Ti4Ru2NiAl9 in P4mm, +2% uniaxial strain along [001]; DFT (PBEsol); V/N: 14.7 A^3/atom
Np3Se4 in I-43d, +1.2% uniaxial strain along [001]; DFT (PBEsol); density ρ: 10.86 g/cm^3; mean nearest-neighbour distance: 2.882 angstrom; shortest center-to-vertex distance in the Se coordination polyhedron: 2.878 angstrom; maximum first-shell bond length around selenium: 3.269 angstrom; mean ε_trans: -0.263 %
Li2SiTe3 in Imm2, cell parameters taken from Li2GeTe3; HSE06 hybrid DFT; mean nearest-neighbour distance: 2.581 angstrom; mean distance d_avg of the 4 nearest atoms from the Si site: 2.563 angstrom
MoPt2Al4 in R-3m, cell parameters taken from CrPt2Al4; HSE06 hybrid DFT; calculated band gap: 0.00 eV
MgVBr6 in R-3, +3% biaxial strain in the (0001) plane, other dimensions held; DFT (PBEsol); density of states within about 0.2 eV of the Fermi energy: 0.643 states/eV per atom; spin polarization ratio near the Fermi energy: 99.99 %; largest on-site spin moment: 1.203 μB; strain energy per atom: 7.332 meV/atom; mean in-plane stress σ∥ (positive = tensile): 1.400 GPa
Cs2ScI5 in P4/mmm, +0.75% [001] uniaxial strain; MS-PBEl; average electron effective mass: 3.16 m_0
Cd4Sn3S7 in Imm2, cell parameters taken from Pb4Sn3S7; HSE06 hybrid DFT (remark: doubtful: a control may not isolate what it is meant to, or may not be quite as described); calculated smallest direct gap: 1.384 eV
Ge3SeTe2 in P3m1; DFT-LDA; heat of formation: -0.14 eV/atom
PbVS3 in Cmc21, spins alternating (001) planes; LC-ωPBE; magnetization M: 0.00 μB per atom
MoNi7 in P-6m2; EAM (force field) (remark: without LO-TO splitting); top zone-centre optical mode: 313 1/cm
NaCa2GaO4 in I-42m; DFT (PBEsol); heat of formation: -2.40 eV/atom
PtN2 in Pa-3, +1.5% uniaxial strain along [001], other dimensions held; HSE06 hybrid DFT; mean nearest-neighbour distance: 1.634 angstrom; shortest center-to-vertex distance in the Pt coordination polyhedron: 2.069 angstrom; maximum first-shell bond length around platinum: 2.093 angstrom
Rb2KAg3Sb2 in R-3m; PET-OMat-S (machine-learned potential); elastic stiffness constant C44: 5.67 GPa; Hill-averaged Poisson ratio: 0.372; vL (polycrystal): 2.202 km/s; polycrystalline shear wave velocity: 0.993 km/s; Debye temperature derived from elastic moduli: 102.2 K
Sc2CuGa3 in P3m1; PET-OMAD-S (machine-learned potential) (remark: without LO-TO splitting); top zone-centre optical mode: 257 1/cm
Y6In3O2 in I4/mmm; HSE06 hybrid DFT; density of states within about 0.4 eV of the Fermi energy: 0.385 states/eV per atom; G_Hill: 32.47 GPa; Hill-averaged Young's modulus: 84.11 GPa; elastic stiffness constant C11: 104.2 GPa; elastic stiffness constant C12: 58.08 GPa; elastic stiffness constant C13: 47.40 GPa
BeK2F4 in I-42m; HSE06+BSE; binding energy Eb of the lowest-energy direct exciton: 2.137 eV; energy of the lowest optically active exciton: 6.641 eV; lowest photon energy hν with α ≥ 10 μm⁻¹: 6.718 eV; reflectance (589 nm): 2.352 %; real part of the complex refractive index at 589 nm: 1.362